First-principles data

YZr<sub>2</sub>NiCu<sub>2</sub>Al<sub>3</sub> (space group Amm2, no. 38)
functional: r²SCAN
formation energy: -0.53 eV per atom